{"compound": "a Si dangling bond (backed by three C) with added SH near the interface of SiO2 on the polar faces of 4H-SiC", "system": "0.8 Å into the 4H-SiC from interface 1, the Si face, (0001), of 4H-SiC against SiO2", "method": "DFT-r2SCAN", "remark": "one site in one model; shallow levels aren't counted; a lower structure may be missing; the passivant also bonds to other atoms", "charge state of lowest formation energy for EF from Ev to Ec of 4H-SiC [e]": 0.00}